When the sublimation 1/3 Os3(CO)12(s) → OsC4O4(g) (molecular crystal, space group P21/c, 4 formula units per primitive cell) is calculated with rev-vdW-DF2 (remark: this method missed its lab check on differences between like compounds; probably too high, as the crystal has no thermal expansion or disorder), the sublimation entropy at 298 K and 1 bar is 210 J/(mol K).
When the sublimation Ti2(C6H18N4Si)2(NMe2)4(s) → Ti2(C6H18N4Si)2(NMe2)4(g) (C6H18N4Si has SMILES CN(C)[Si]([N-2])(N(C)C)N(C)C) (molecular solid, space group: P-1, formula units per primitive cell: 1) is calculated with rev-vdW-DF2 (remark: this method missed its lab check on differences between like compounds; probably too high, as the crystal has no thermal expansion or disorder), the sublimation entropy at 298 K and 1 bar is 287 J/(mol K).